DFT results

Task: estimate the DFT (LDA) result for Re substituting for Zr in c-Zr3N4 [I-43d] (1 in 12) (remark: doubtful: it includes the strain energy of another functional's geometry).
Answer: substitution energy 5.72 eV

Q: What does r²SCANh give for neutral antisite Pb on the Te sublattice in rhombohedral Pb2STe [R-3m, #166] (32-atom cell) (remark: doubtful: the moment doesn't fit the electron count, so bands are partly filled on this k-mesh)?
A: The calculated HOMO-LUMO gap is 0.000 eV, the total spin magnetic moment of the cell is 0.750 μ_B and the maximum atom-resolved spin moment is 0.173 μ_B.